Computed values

TiTaRu$_{2}$ in Fm-3m
functional: SevenNet-l3i5 (machine-learned potential)
formation energy from the elements: -0.57 eV per atom

ordered In$_{0.5}$Ga$_{0.5}$S$_{0.75}$Se$_{0.25}$ in P3m1
functional: DFT (LDA)
theoretical width of the largest electronic gap close to E$_{F}$: 0.607 eV
theoretical energy of the lowest unoccupied state relative to the highest occupied state: 0.607 eV

ordered Si$_{0.5}$Ge$_{0.5}$ in P3m1, neutral Si vacancy (next to 4 Si), Ge-rich case, periodic cell with 32 atoms
functional: MACE-MPA-0 (machine-learned potential)
E$_{form}$: 2.87 eV

cementite-type Pd$_{3}$P, (010) slab, film 7.4 angstroms in thickness
functional: DFT (LDA)
density of electronic states g(E) within roughly 0.2 eV on either side of the Fermi level: 0.396 states/eV per atom

ordered Zr$_{0.25}$Hf$_{0.75}$O$_{2}$ in P-4m2, substitutional vanadium on the Hf site (site 1 of 2), 1 in every 6 substituted
functional: DFT-PBE
total spin moment per cell: 0.999 μB
highest spin magnetic moment among all atomic sites: 0.979 μB

galena (PbS) in Fm-3m, (001) surface, 15.0 Å film
functional: DFT (r2SCAN)
E$_{surf}$: 0.27 J m⁻²

SbNbTe$_{4}$ in Pmn2$_{1}$
functional: DFT-PBEsol
density of electronic states g(E) within roughly 0.4 eV on either side of the Fermi level: 0.542 states/eV per atom

Ba3P in P-31m, Sr substituting for Ba, 1 in 18
functional: DFT-PBEsol
density of electronic states g(E) within roughly 0.4 eV on either side of the Fermi level: 1.330 states/eV per atom

La$_{2}$YSe$_{3}$ in Immm
functional: WC
density of electronic states g(E) within roughly 0.4 eV on either side of the Fermi level: 0.562 states/eV per atom

ordered Al$_{0.25}$Ga$_{0.75}$N in Cm
functional: MS2
remark: doubtful: it includes the strain energy of another functional's geometry
formation energy from the elements: -0.69 eV per atom

antifluorite lithium oxide
functional: PBE+D3(BJ)
formation energy from the elements: -1.95 eV per atom
experiment: formation enthalpy -142.4 kcal/mol (fluorite type, 298 K)

ordered In$_{0.8}$Al$_{0.2}$P$_{0.2}$As$_{0.8}$ in Imm2
functional: vdW-DF
remark: doubtful: the gap is so narrow that the bands may be inverted
hole eff. mass (directional harmonic avg.): 0.332 mₑ